Calculated properties

GaI$_2$InSe$_2$ [Cm, No. 8], -1.5% equibiaxial strain in (010); r²SCAN+D3(BJ); E$_{strain}$ 1.460 meV atom⁻¹; average in-plane stress (σ$_{xx}$ + σ$_{yy}$)/2 (tensile > 0) -0.491 GPa
CdGa$_2$O$_4$ (cadmium gallate) [P-42m, No. 111], under biaxial strain of +2.4% in the (001) plane, other dimensions fixed; mBEEF; E$_{strain}$ 16.76 meV atom⁻¹; average in-plane stress (σ$_{xx}$ + σ$_{yy}$)/2 (tensile > 0) 5.138 GPa
Al$_2$Pd [Fm-3m, No. 225], +1.2% equibiaxial strain in (001); MEAM (force field); E$_{strain}$ 1.564 meV atom⁻¹; average in-plane stress (σ$_{xx}$ + σ$_{yy}$)/2 (tensile > 0) 1.333 GPa
InGaTe3 [Cmc21], +1.5% uniaxial strain along [100]; r²SCAN+D3(BJ); E$_{strain}$ 1.309 meV atom⁻¹; σ$_{uniaxial}$ (tensile > 0) 0.858 GPa